DFT results

- Mg2AgAu3Zn10 (Cm): PBEsol density of states N(E) averaged over approximately EF ± 0.4 eV 0.267 states/eV per atom
- monoclinic HgAgLiSiS4 (Pc), on the lattice of LiAgHgSiSe4: HSE06 computed Eg (direct) 2.054 eV